Task: estimate the rev-vdW-DF2 result for the reaction Sc(CH3NC(CH3)NCH2)(Me-amd)2* → Sc(Me-amd)2* + CH3NC(CH3)NCH2* on Al/Sc-terminated Al3Sc(111) (Me-amd: N,N'-dimethylacetamidinate) (remark: the barrier may be too low, as DFT didn't follow the whole path).
Answer: d_TS(Sc-N), breaking bond 3.10 Å, magnitude of the imaginary frequency at the transition state in the rigid-slab approximation 23 cm^-1, total net Bader charge of the adsorbed species in the TS geometry -1.43 e and zero-point energy correction to the forward activation energy 0.01 eV